Computed values

compound  symmetry  functional  remark  energy of formation [eV per atom]
Co5AlCu  I4mm  DFT-PBEsol  -  -0.03
GaRh2Sc  #63  MACE-MPA-0 (machine-learned potential)  -  -0.82
MoSnPtSe6  #156  MACE-MPA-0 (machine-learned potential)  doubtful: it includes the strain energy of another functional's geometry  -0.31
Ta3TiSSe7  #6  DFT-r2SCAN  doubtful: it includes the strain energy of another functional's geometry  -1.00